Calculated properties

Calculations on (cyclopentadienyl)tris(dimethylamido)hafnium adsorbed on (101) surface of α-cristobalite SiO₂ with an areal chlorine density of 4.9 nm⁻² (1.63 nm² surface unit cell, gas-phase pressure of 10 Pa) with transition-state theory on HSE06-D3(BJ)//r2SCAN+rVV10 (remark: not checked against measurements) yield a base-10 logarithm of the equilibrium fractional coverage of the intact adsorbate at 250 °C, without reactions of -8.4.
Calculations on tricarbonyl(trimethylenemethane)ruthenium adsorbed on (NH₂ + H)/Si(100)-(2×1) (1 NH₂ and 1 H per dimer, all NH₂ on the same side of the row) (1.18 nm² surface unit cell, gas-phase pressure of 10 Pa) with transition-state theory on r2SCAN+rVV10 (remark: not checked against measurements) yield a base-10 logarithm of the equilibrium fractional coverage of the intact adsorbate at 250 °C, without reactions of -9.1.
Calculations on H2 adsorbed on amorphous MoO3 with 4.1 OH per nm² (a model of molybdenum's native oxide), carrying the product of Ru(cymene)(chd) → Ru(cymene)* + chd (1.46 nm² cell, gas at 10 Pa) with transition-state theory on rev-vdW-DF2//r2SCAN+rVV10 (remark: not checked against measurements; includes a rearrangement of the surface; one patch of a glass that a learned potential made; the precursor's own reaction is doubtful) yield a base-10 logarithm of the equilibrium fractional coverage of the intact adsorbate at 250 °C, without reactions of -8.5.
With transition-state theory on optB88-vdW//r2SCAN+rVV10, we obtain for dicarbonyl(cyclopentadienyl)cobalt adsorbed on a full inhibitor layer of (dimethylamino)trimethylsilane (bound by SiMe3(NMe2) → SiC5H14N* + ½ H2; 2.0 per nm²), less one molecule per cell, on clean (0001) facet of Co (1.47 nm² surface unit cell, gas-phase pressure of 10 Pa) (remark: not checked against measurements; with estimated vibrations) a base-10 logarithm of the equilibrium fractional coverage of the intact adsorbate at 250 °C, without reactions of 0.0.
Calculations on Hf(NO3)4 adsorbed on a full inhibitor layer of acetic acid (bound by AcOH + OH* → C2H3O2* + H2O; 6.7 per nm²), less one molecule per cell, on a-HfO₂ with a surface OH coverage of 6.7 per nm² (1.19 nm² surface unit cell, gas-phase pressure of 10 Pa) with transition-state theory on optB88-vdW//r2SCAN+rVV10 (remark: not checked against measurements; one patch of a glass that a learned potential made; with estimated vibrations) yield a base-10 logarithm of the equilibrium fractional coverage of the intact adsorbate at 250 °C, without reactions of -1.7.
With transition-state theory on r2SCAN+rVV10, we obtain for tricarbonyl(trimethylenemethane)ruthenium adsorbed on a full inhibitor layer of (dimethylamino)trimethylsilane (bound by SiMe3(NMe2) → SiC5H14N* + ½ H2; 1.9 per nm²), less one molecule per cell, on clean (111) facet of Ir (1.59 nm² surface unit cell, gas-phase pressure of 10 Pa) (remark: not checked against measurements; with estimated vibrations) a base-10 logarithm of the equilibrium fractional coverage of the intact adsorbate at 250 °C, without reactions of -1.8.
With transition-state theory on ωB97M-V//r2SCAN+rVV10, we obtain for tricarbonyl(2,3-dimethylbutadiene)ruthenium adsorbed on a-InGaZnO₄ with a surface OH coverage of 6.9 per nm² (1.16 nm² surface unit cell, gas-phase pressure of 10 Pa) (remark: not checked against measurements; one patch of a glass that a learned potential made; the slab has a lower form) a base-10 logarithm of the equilibrium fractional coverage of the intact adsorbate at 250 °C, without reactions of -6.0.
With transition-state theory on rev-vdW-DF2//r2SCAN+rVV10, we obtain for MoCl5 adsorbed on a full inhibitor layer of butanethiol (bound by BuSH → C4H9S* + ½ H2; 5.4 per nm²), less one molecule per cell, on clean (111) facet of Pt (1.67 nm² surface unit cell, gas-phase pressure of 10 Pa) (remark: not checked against measurements; the inhibitors move aside, over an unknown barrier; with estimated vibrations) a base-10 logarithm of the equilibrium fractional coverage of the intact adsorbate at 400 °C, without reactions of -5.3.
With transition-state theory on rev-vdW-DF2//r2SCAN+rVV10, we obtain for (cyclopentadienyl)tris(dimethylamido)hafnium adsorbed on hydroxylated h-La₂O₃(0001) with 10.0 OH nm⁻² (1.20 nm² surface unit cell, gas-phase pressure of 10 Pa) (remark: not checked against measurements; includes a rearrangement of the surface; the slab has a lower form; the surface has many forms, and lower ones may exist) a base-10 logarithm of the equilibrium fractional coverage of the intact adsorbate at 250 °C, without reactions of -9.9.
With transition-state theory on optB88-vdW//r2SCAN+rVV10, we obtain for Mo(CO)6 adsorbed on a full inhibitor layer of (dimethylamino)dimethyl(octyl)silane (bound by SiMe2(nOct)(NMe2) → SiC12H28N* + ½ H2; 1.1 per nm²), less one molecule per cell, on bare TiN(100) (1.78 nm² cell, gas at 10 Pa) (remark: not checked against measurements; its electronic state is in doubt; with estimated vibrations) a base-10 logarithm of the equilibrium fractional coverage of the intact adsorbate at 250 °C, without reactions of -0.1.
With transition-state theory on rev-vdW-DF2//r2SCAN+rVV10, we obtain for bis(2,4-dimethylpentadienyl)ruthenium adsorbed on a full inhibitor layer of butanethiol (bound by BuSH → C4H9S* + ½ H2; 6.1 per nm²) on clean (111) facet of Cu (1.48 nm² surface unit cell, gas-phase pressure of 10 Pa) (remark: not checked against measurements; with estimated vibrations) a base-10 logarithm of the equilibrium fractional coverage of the intact adsorbate at 250 °C, without reactions of -12.3.
With transition-state theory on optB88-vdW//r2SCAN+rVV10, we obtain for tricarbonyl(trimethylenemethane)ruthenium adsorbed on a full inhibitor layer of 3-hexyne (bound by hexyne → C6H10*; 0.6 per nm²) on OH-terminated disordered RuO₂ layer on Ru(0001) at 3.8 OH/nm², modelling native ruthenium oxide (1.57 nm² surface unit cell, gas-phase pressure of 10 Pa) (remark: not checked against measurements; its electronic state is in doubt; one patch of a glass that a learned potential made; with estimated vibrations) a base-10 logarithm of the equilibrium fractional coverage of the intact adsorbate at 250 °C, without reactions of -4.2.
Calculations on tetrakis(dimethylamido)hafnium adsorbed on a full inhibitor layer of aniline (bound by aniline → C6H6N* + ½ H2; 3.4 per nm²), less one molecule per cell, on clean WC(0001) (W-terminated) (0.88 nm² surface unit cell, gas-phase pressure of 10 Pa) with transition-state theory on r2SCAN+rVV10 (remark: not checked against measurements; crowded by its periodic images; the layer has a lower form; with estimated vibrations) yield a base-10 logarithm of the equilibrium fractional coverage of the intact adsorbate at 250 °C, without reactions of -4.4.
Calculations on bis(cyclopentadienyl)ruthenium adsorbed on bare NiSi(010), in the setting Pnma, whose b is the shortest axis (1.13 nm² cell, gas at 10 Pa) with transition-state theory on r2SCAN+rVV10 (remark: not checked against measurements; the adsorbed molecule has a nearly broken bond; the slab has a lower form) yield a base-10 logarithm of the equilibrium fractional coverage of the intact adsorbate at 250 °C, without reactions of 0.0.
Calculations on triisobutylaluminium adsorbed on a-Si₃N₄ with 4.3 NH₂/nm² and 4.3 NH/nm² (2.33 nm² surface unit cell, gas-phase pressure of 10 Pa) with transition-state theory on rev-vdW-DF2//r2SCAN+rVV10 (remark: not checked against measurements; one patch of a glass that a learned potential made; the slab has a lower form) yield a base-10 logarithm of the equilibrium fractional coverage of the intact adsorbate at 250 °C, without reactions of -0.1.
Calculations on tetrakis(dimethylamido)hafnium adsorbed on a full inhibitor layer of (dimethylamino)trimethylsilane (bound by SiMe3(NMe2) + H* → SiC3H9* + C2H7N; 2.8 per nm²) on OH-terminated wurtzite ZnO(0001) with a bridging hydroxyl density of 5.6 nm⁻² (1.44 nm² surface unit cell, gas-phase pressure of 10 Pa) with transition-state theory on HSE06-D3(BJ)//r2SCAN+rVV10 (remark: not checked against measurements; the polar slab has an unscreened field; with estimated vibrations) yield a base-10 logarithm of the equilibrium fractional coverage of the intact adsorbate at 250 °C, without reactions of -10.2.
Calculations on H2 adsorbed on Cu2O(100) with 5.6 bridging OH per nm² (a model of copper's native oxide), carrying the product of Mo(C6H6)2 → C12H11Mo* + H* (by C-H scission) (1.43 nm² surface unit cell, gas-phase pressure of 10 Pa) with transition-state theory on r2SCAN+rVV10 (remark: not checked against measurements; the precursor's own reaction is doubtful) yield a base-10 logarithm of the equilibrium fractional coverage of the intact adsorbate at 250 °C, without reactions of -7.9.
Calculations on H2O adsorbed on a full inhibitor layer of ethanol (bound by EtOH + OH* → C2H5O* + H2O; 4.5 per nm²) on hydroxylated monoclinic ZrO₂(1̄11) with 4.5 bridging OH nm⁻² (1.33 nm² surface unit cell, gas-phase pressure of 10 Pa) with transition-state theory on ωB97M-V//r2SCAN+rVV10 (remark: r2SCAN+rVV10 missed its lab check on layers' densities and losses) yield a base-10 logarithm of the equilibrium fractional coverage of the intact adsorbate at 250 °C, without reactions of -1.1.
Calculations on HfCl4 adsorbed on a full inhibitor layer of 3-hexyne (bound by hexyne + H* → C6H11*; 2.8 per nm²), less one molecule per cell, on wurtzite-type CoO(0001) surface with a bridging OH coverage of 5.7 nm⁻² (model of the native oxide of Co) (1.40 nm² surface unit cell, gas-phase pressure of 10 Pa) with transition-state theory on optB88-vdW//r2SCAN+rVV10 (remark: not checked against measurements; this method nearly closes the oxide's gap; with estimated vibrations) yield a base-10 logarithm of the equilibrium fractional coverage of the intact adsorbate at 250 °C, without reactions of 0.0.
Calculations on bis(ethylcyclopentadienyl)ruthenium adsorbed on a full inhibitor layer of (dimethylamino)trimethylsilane (bound by SiMe3(NMe2) + H* → SiC3H9* + C2H7N; 2.5 per nm²), less one molecule per cell, on amorphous Si₂N₂O functionalized with NH₂ at 1.7/nm², OH at 3.4/nm² and NH at 3.4/nm² (1.18 nm² surface unit cell, gas-phase pressure of 10 Pa) with transition-state theory on rev-vdW-DF2//r2SCAN+rVV10 (remark: not checked against measurements; one patch of a glass that a learned potential made; the slab has a lower form; with estimated vibrations) yield a base-10 logarithm of the equilibrium fractional coverage of the intact adsorbate at 250 °C, without reactions of -9.0.
Calculations on MoF6 adsorbed on θ-TaN(0001) bearing a full NH overlayer in the N sites of the following layer (0.89 nm² surface unit cell, gas-phase pressure of 10 Pa) with transition-state theory on rev-vdW-DF2//r2SCAN+rVV10 (remark: not checked against measurements; includes a rearrangement of the surface; its electronic state is in doubt) yield a base-10 logarithm of the equilibrium fractional coverage of the intact adsorbate at 250 °C, without reactions of -4.0.
Calculations on bis(acetylacetonato)dioxomolybdenum adsorbed on a full inhibitor layer of acetic acid (bound by AcOH + OH* → C2H3O2* + H2O; 5.4 per nm²) on a-Al₂O₃ with a surface OH coverage of 7.2 per nm² (1.11 nm² surface unit cell, gas-phase pressure of 10 Pa) with transition-state theory on HSE06-D3(BJ)//r2SCAN+rVV10 (remark: not checked against measurements; crowded by its periodic images; one patch of a glass that a learned potential made; the reference layer relaxed to a lower form; the slab has a lower form; with estimated vibrations) yield a base-10 logarithm of the equilibrium fractional coverage of the intact adsorbate at 250 °C, without reactions of -6.0.
With transition-state theory on optB88-vdW//r2SCAN+rVV10, we obtain for bis(cyclopentadienyl)nickel adsorbed on a full inhibitor layer of aniline (bound by aniline → C6H6N* + ½ H2; 1.9 per nm²), less one molecule per cell, on bare Ru(0001) (1.57 nm² cell, gas at 10 Pa) (remark: not checked against measurements; with estimated vibrations) a base-10 logarithm of the equilibrium fractional coverage of the intact adsorbate at 250 °C, without reactions of 0.0.
With transition-state theory on r2SCAN+rVV10, we obtain for MoO2Cl2 adsorbed on a full inhibitor layer of butanethiol (bound by BuSH → C4H9S* + ½ H2; 6.1 per nm²), less one molecule per cell, on clean (110) facet of W (1.48 nm² surface unit cell, gas-phase pressure of 10 Pa) (remark: not checked against measurements; it binds more strongly between the inhibitors; the adsorbed precursor is ionized, so this holds only at about one per cell; the reference layer relaxed to a lower form; with estimated vibrations) a base-10 logarithm of the equilibrium fractional coverage of the intact adsorbate at 400 °C, without reactions of -5.4.
Calculations on (cyclopentadienyl)tris(dimethylamido)hafnium adsorbed on hydroxylated rutile SnO2(110), with 4.7 terminal OH and 4.7 bridging OH per nm² (1.29 nm² cell, gas at 10 Pa) with transition-state theory on HSE06-D3(BJ)//r2SCAN+rVV10 (remark: not checked against measurements; an electron probably moves on adsorption; sensitive to the slab's thickness) yield a base-10 logarithm of the equilibrium fractional coverage of the intact adsorbate at 250 °C, without reactions of -6.3.
With transition-state theory on rev-vdW-DF2//r2SCAN+rVV10, we obtain for MoOF4 adsorbed on a full inhibitor layer of acetic acid (bound by AcOH → C2H3O* + O* + ½ H2; 3.9 per nm²) on clean (110) facet of Mo (1.54 nm² surface unit cell, gas-phase pressure of 10 Pa) (remark: not checked against measurements; with estimated vibrations) a base-10 logarithm of the equilibrium fractional coverage of the intact adsorbate at 400 °C, without reactions of -3.7.
With transition-state theory on HSE06-D3(BJ)//r2SCAN+rVV10, we obtain for HfCl4 adsorbed on a full inhibitor layer of (dimethylamino)trimethylsilane (bound by SiMe3(NMe2) + H* → SiC3H9* + C2H7N; 3.3 per nm²) on OH/H-terminated Si₀.₅Ge₀.₅(100) (Si-OH and Ge-H on every dimer, alternating from side to side along the row) (1.22 nm² surface unit cell, gas-phase pressure of 10 Pa) (remark: not checked against measurements; one random arrangement of the alloy; with estimated vibrations) a base-10 logarithm of the equilibrium fractional coverage of the intact adsorbate at 250 °C, without reactions of -9.3.
Calculations on AsH3 adsorbed on germanium (100) surface, 2×1 dimer reconstruction, with one hydrogen atom on each dimer atom (1.28 nm² surface unit cell, gas-phase pressure of 10 Pa) with transition-state theory on ωB97M-V//r2SCAN+rVV10 (remark: not checked against measurements) yield a base-10 logarithm of the equilibrium fractional coverage of the intact adsorbate at 250 °C, without reactions of -8.1.
With transition-state theory on r2SCAN+rVV10, we obtain for HfCl4 adsorbed on OH/H₂O-terminated GaN(0001), with OH on 3/4 and H₂O on 1/4 of the topmost Ga atoms (1.05 nm² surface unit cell, gas-phase pressure of 10 Pa) (remark: not checked against measurements; includes a surface proton's move; the polar slab has an unscreened field; the slab has a lower form) a base-10 logarithm of the equilibrium fractional coverage of the intact adsorbate at 250 °C, without reactions of 0.0.
With transition-state theory on rev-vdW-DF2//r2SCAN+rVV10, we obtain for tricarbonyl(trimethylenemethane)ruthenium adsorbed on a full inhibitor layer of (dimethylamino)trimethylsilane (bound by SiMe3(NMe2) → SiC5H14N* + ½ H2; 2.0 per nm²) on bare Rh(111) (0.99 nm² cell, gas at 10 Pa) (remark: not checked against measurements; its electronic state is in doubt; r2SCAN+rVV10's magnetism here may be an artefact; with estimated vibrations) a base-10 logarithm of the equilibrium fractional coverage of the intact adsorbate at 250 °C, without reactions of -8.1.